Computed values

Nb₂TaC₃ in Amm2, no. 38 was studied in RPBE, where its density of states within about 0.2 eV of the Fermi level equals 0.825 states/eV per atom.

Within DFT (PBE), SbNbTe4 in Cmmm (remark: doubtful: it includes the strain energy of another functional's geometry) is found to have a formation energy of -0.02 eV/atom.

Within HSE03, AlIn₃As₄ in P3m1, no. 156 is found to have a calculated band gap of 0.46 eV.

Within mBJ, MgCdTe2 in I-42d (+1% uniaxial strain along [001]) is found to have a calculated smallest direct gap of 2.610 eV.